According to ωB97X-D3(BJ), gaseous SiCl2(py)⁻ (doublet, anion of: dichloro(pyridine)silicon) has a Hirshfeld partial charge on silicon of 0.03 e, a Hirshfeld charge on each Cl atom of -0.30 e, a Hirshfeld charge on the pyridine ligand of -0.43 e, a Hirshfeld spin on Si of 0.03, an integrated spin density on each Cl atom (Hirshfeld partitioning) of 0.01 and a Hirshfeld spin population on the pyridine ligand of 0.96.
According to rev-vdW-DF2, Al(CH3)3Br* + TiBr3* → Al(CH3)2Br* + Ti(CH3)Br3* on Al3Ti(110) (Al termination) (remark: this method missed its lab check; the program warned about an electronic state; close to its periodic image, so may depend on the cell's size; the saddle is only one stage's, and another may be higher; DFT didn't follow the whole path) has an ETS − EIS, with the reactants adsorbed separately as the initial state of 0.17 eV.
At the HSE level, GeP3 in R-3m (geometry optimized at the r²SCAN level) shows an average Fermi velocity of 9.28 ×10⁵ m/s.
At the ωB97M-V/SMD//B3LYP-D4 with no outer waters level, the aqueous conversion of [Mn(NO3)(OH)(H2O)4] (octahedral, sextet, ligand bound by 1 O) to [Mn(NO3)(OH)(H2O)3] (octahedral, sextet, ligand bound by 2 O) (balanced by liquid water; ligand, in any protonation state: nitrate) (remark: not checked against measurements) shows a Gibbs energy change under standard-state conditions at 25 °C of -5.0 kJ mol⁻¹.